Computed values

According to r2SCAN, an In atom (bonded to 6 O; 3.60 Å from the defect) at an O vacancy holding one H (charge +1; as H on metal; the missing O was bonded to 4 In; nearest metals In at 1.9 Å, In at 2.1 Å, In at 2.4 Å, In at 2.6 Å and In at 3.3 Å) in amorphous InZnO_x (In/Zn = 2/1) (remark: such values missed their lab check, which had only other elements; a learned potential made the glass) has a C_Q(¹¹⁵In) of -128 MHz and an asymmetry parameter η of the electric field gradient tensor of 0.62.

According to HSE06 on r²SCAN geometries, an In atom (bonded to 6 O at 2.04 to 2.25 Å) in amorphous In-Ga oxide (In:Ga = 2:1) (defect-free, quenched sample 5) (remark: such values missed their lab check, which had only other elements; a learned potential made the glass) has a C_Q(¹¹⁵In) of 210 MHz.

According to LAK on r²SCAN geometries, an In atom (bonded to 5 O; 2.78 Å from the defect) at interstitial H (charge -1; as a hydroxyl; nearest metals Zn at 2.3 Å, Zn at 2.4 Å, Zn at 2.5 Å, Zn at 2.5 Å and Zn at 2.5 Å) in amorphous InZnO_x (In/Zn = 1/3) (remark: such values missed their lab check, which had only other elements; a learned potential made the glass; it may ionize in a larger cell; metals trap two of the electrons, and in HSE06 such forms are almost never as stable as charge +1) has a C_Q(¹¹⁵In) of 349 MHz.

According to HSE06 on r²SCAN geometries, an In atom (bonded to 5 O; 2.68 Å from the defect) at interstitial H (charge -1; as H on metal; nearest metals In at 1.9 Å, In at 1.9 Å, Zn at 2.3 Å, In at 2.7 Å and Ga at 3.3 Å) in amorphous oxide with a metal composition of In:Ga:Zn = 3:2:1 (remark: such values missed their lab check, which had only other elements; a learned potential made the glass; usually not the lowest form at this charge) has a C_Q(¹¹⁵In) of 220 MHz.

According to r2SCAN, an In atom (neighbours O at 2.06, 2.11, 2.24, 2.26 and 2.44 Å; H at 1.86 Å; nearest metal Zn at 3.13 Å; 1.86 Å from the defect) at an O vacancy holding two H (charge +2; as one H on metal and a hydroxyl; the missing O was bonded to 2 In and 2 Zn; nearest metals In at 1.9 Å, Zn at 2.1 Å, Zn at 2.2 Å, In at 2.6 Å and Zn at 3.7 Å) in amorphous oxide with a metal composition of In:Ga:Zn = 5:1:3 (remark: such values missed their lab check, which had only other elements; a learned potential made the glass) has a C_Q(¹¹⁵In) of 285 MHz and an asymmetry parameter η of the electric field gradient tensor of 0.86.

At the r2SCAN level, an In atom (bonded to 6 O at 2.07 to 2.29 Å) in amorphous InZnO_x (In/Zn = 5/1) (no defects, quench #6) (remark: such values missed their lab check, which had only other elements; a learned potential made the glass; the sign means little, as η is near 1) shows a C_Q(¹¹⁵In) of 248 MHz and an asymmetry parameter η of the electric field gradient tensor of 0.99.

According to LAK on r²SCAN geometries, an In atom (neighbours O at 2.02, 2.07, 2.28, 2.28, 2.32 and 2.56 Å; nearest metal In at 3.07 Å; 3.96 Å from the defect) at an O vacancy (charge +2; the missing O was bonded to 1 In and 3 Ga; nearest metals Ga at 1.8 Å, Ga at 2.3 Å, In at 2.8 Å, Ga at 3.2 Å and Ga at 3.5 Å) in amorphous InGaO_x (In/Ga = 1/2) (remark: such values missed their lab check, which had only other elements; a learned potential made the glass) has a C_Q(¹¹⁵In) of -412 MHz and an asymmetry parameter η of the electric field gradient tensor of 0.20.

At the LAK on r²SCAN geometries level, an In atom (bonded to 6 O; 3.08 Å from the defect) at an O vacancy with one H 2.8 Å away (charge -1; as H on metal; the missing O was bonded to 4 In; the metals nearest to the vacant site are In at 1.8 Å, In at 2.1 Å, In at 2.1 Å, In at 2.6 Å and In at 3.7 Å) in amorphous In2O3 (remark: such values missed their lab check, which had only other elements; a learned potential made the glass; it may ionize in a larger cell; metals trap two of the electrons, and in HSE06 such forms are almost never as stable as charge +1; the sign means little, as η is near 1) shows a C_Q(¹¹⁵In) of 168 MHz.

According to r2SCAN, an In atom (bonded to 5 O at 2.09 to 2.17 Å) (the higher in coupling of 2 such) in amorphous In-Ga-Zn oxide (In:Ga:Zn = 3:1:1) (defect-free, quenched sample 8) (remark: such values missed their lab check, which had only other elements; a learned potential made the glass) has a C_Q(¹¹⁵In) of 237 MHz and an asymmetry parameter η of the electric field gradient tensor of 0.83.

At the HSE06 on r²SCAN geometries level, an In atom (bonded to 6 O; 3.75 Å from the defect) at an O vacancy with one H 2.2 Å away (charge -1; as H on metal; the missing O was bonded to 2 Ga and 1 Zn; the metals nearest to the vacant site are Ga at 1.6 Å, Ga at 1.6 Å, Zn at 2.1 Å, Ga at 3.2 Å and Zn at 3.4 Å) in amorphous InGaZnO4 cooled from the melt at 3 K/ps (remark: such values missed their lab check, which had only other elements; a learned potential made the glass; metals trap two of the electrons, and in HSE06 such forms are almost never as stable as charge +1) shows a C_Q(¹¹⁵In) of 235 MHz.

According to LAK on r²SCAN geometries, an In atom (bonded to 5 O; to 6 O without the defect; 2.21 Å from the defect) at an O vacancy (charge +2; the missing O was bonded to 3 In and 1 Ga; nearest metals In at 2.2 Å, In at 2.3 Å, In at 2.5 Å, Ga at 2.6 Å and Ga at 3.1 Å) in amorphous oxide with a metal composition of In:Ga:Zn = 2:1:3 (remark: such values missed their lab check, which had only other elements; a learned potential made the glass) has a C_Q(¹¹⁵In) of 218 MHz.

According to r2SCAN, an In atom (bonded to 6 O at 2.04 to 2.58 Å) in amorphous oxide with a metal composition of In:Ga:Zn = 1:4:1 (no defects, quench #7) (remark: such values missed their lab check, which had only other elements; a learned potential made the glass) has a C_Q(¹¹⁵In) of -217 MHz and an asymmetry parameter η of the electric field gradient tensor of 0.66.

At the LAK on r²SCAN geometries level, an In atom (with a share of the trapped electrons; neighbours O at 2.15, 2.16 and 2.24 Å; nearest metal In at 2.85 Å; 2.09 Å from the defect) at an O vacancy holding one H (charge -1; as H on metal; the missing O was bonded to 3 In and 1 Zn; nearest metals In at 2.1 Å, In at 2.1 Å, Zn at 2.2 Å, In at 2.6 Å and Zn at 3.7 Å) in amorphous oxide with a metal composition of In:Ga:Zn = 10:1:1 (remark: such values missed their lab check, which had only other elements; a learned potential made the glass; it may ionize in a larger cell; metals trap two of the electrons, and in HSE06 such forms are almost never as stable as charge +1; the sign means little, as η is near 1) shows a C_Q(¹¹⁵In) of -342 MHz and an asymmetry parameter η of the electric field gradient tensor of 0.94.

According to HSE06 on r²SCAN geometries, an In atom (bonded to 5 O at 2.07 to 2.28 Å) (the lower in coupling of 2 such) in amorphous InZnO_x (In/Zn = 1/2) (no defects, quench #6) (remark: such values missed their lab check, which had only other elements; a learned potential made the glass) has a C_Q(¹¹⁵In) of -203 MHz.

According to r2SCAN, an In atom (bonded to 5 O; 3.91 Å from the defect) at an O vacancy holding two H (charge 0; as two H on metals; the missing O was bonded to 3 In and 1 Zn; nearest metals In at 2.2 Å, Zn at 2.2 Å, In at 2.3 Å, In at 2.5 Å and Ga at 3.2 Å) in amorphous In-Ga-Zn oxide (In:Ga:Zn = 4:1:1) (remark: such values missed their lab check, which had only other elements; a learned potential made the glass) has a C_Q(¹¹⁵In) of 167 MHz and an asymmetry parameter η of the electric field gradient tensor of 0.87.

According to LAK on r²SCAN geometries, an In atom (bonded to 5 O; 3.81 Å from the defect) at interstitial H (charge +1; as a hydroxyl; nearest metals Ga at 2.3 Å, Zn at 2.5 Å, In at 2.6 Å, Ga at 3.0 Å and In at 3.2 Å) in amorphous oxide with a metal composition of In:Ga:Zn = 2:3:1 (remark: such values missed their lab check, which had only other elements; a learned potential made the glass) has a C_Q(¹¹⁵In) of 297 MHz.

At the HSE06 on r²SCAN geometries level, an In atom (bonded to 6 O; 3.95 Å from the defect) at an O vacancy holding one H (charge -1; as H on metal; the missing O was bonded to 4 In; nearest metals In at 1.5 Å, In at 2.1 Å, In at 2.2 Å, In at 2.5 Å and Zn at 3.7 Å) in amorphous In-Ga-Zn oxide (In:Ga:Zn = 5:1:6) (remark: such values missed their lab check, which had only other elements; a learned potential made the glass; it may ionize in a larger cell; metals trap two of the electrons, and in HSE06 such forms are almost never as stable as charge +1) shows a C_Q(¹¹⁵In) of 178 MHz.

At the LAK on r²SCAN geometries level, an In atom (bonded to 6 O; 2.74 Å from the defect) at interstitial H (charge -1; as a hydroxyl; nearest metals In at 2.5 Å, Zn at 2.6 Å, In at 2.7 Å, In at 2.7 Å and Zn at 2.8 Å) in amorphous oxide with a metal composition of In:Ga:Zn = 1:2:1 (remark: such values missed their lab check, which had only other elements; a learned potential made the glass; it may ionize in a larger cell; metals trap two of the electrons, and in HSE06 such forms are almost never as stable as charge +1; includes a lasting rearrangement of the glass) shows a C_Q(¹¹⁵In) of 92 MHz.

At the HSE06 on r²SCAN geometries level, an In atom (bonded to 6 O; to 5 O without the defect; 3.94 Å from the defect) at an O vacancy (charge 0; the missing O was bonded to 4 In; nearest metals In at 2.0 Å, In at 2.1 Å, In at 2.2 Å, In at 2.6 Å and Ga at 3.5 Å) in amorphous oxide with a metal composition of In:Ga:Zn = 3:1:2 (remark: such values missed their lab check, which had only other elements; a learned potential made the glass; includes a lasting rearrangement of the glass) shows a C_Q(¹¹⁵In) of 116 MHz.

At the r2SCAN level, an In atom (bonded to 6 O at 2.06 to 2.49 Å) in amorphous InGaO_x (In/Ga = 1/1) (no defects, quench #7) (remark: such values missed their lab check, which had only other elements; a learned potential made the glass) shows a C_Q(¹¹⁵In) of 342 MHz and an asymmetry parameter η of the electric field gradient tensor of 0.52.

At the r2SCAN level, an In atom (bonded to 5 O; 3.52 Å from the defect) at an O vacancy holding two H (charge 0; as two H on metals; the missing O was bonded to 4 Zn; nearest metals Zn at 1.7 Å, Zn at 2.0 Å, Zn at 2.1 Å, Zn at 2.6 Å and In at 3.1 Å) in amorphous InZnO_x (In/Zn = 1/5) (remark: such values missed their lab check, which had only other elements; a learned potential made the glass) shows a C_Q(¹¹⁵In) of -101 MHz and an asymmetry parameter η of the electric field gradient tensor of 0.71.

According to r2SCAN, an In atom (bonded to 5 O; to 6 O without the defect; 2.58 Å from the defect) at interstitial H (charge +1; as a hydroxyl; nearest metals Ga at 2.2 Å, In at 2.6 Å, In at 2.6 Å, In at 2.7 Å and In at 2.7 Å) in amorphous InGaO_x (In/Ga = 3/1) (remark: such values missed their lab check, which had only other elements; a learned potential made the glass) has a C_Q(¹¹⁵In) of 281 MHz and an asymmetry parameter η of the electric field gradient tensor of 0.45.